{"compound": "Ca/Ti co-substituted AlN in the layered hexagonal phase, kept flat, with cation-site fractions of 16.7% and 16.7%, respectively", "system": "in-plane cell vectors of the wurtzite phase's (0001) plane scaled by 0% biaxial strain, one special quasi-random Al32Ca8Ti8N48 cell", "method": "LDA", "remark": "not checked against measurements", "relative energy (wurtzite film = 0) [meV per formula unit]": 285.4}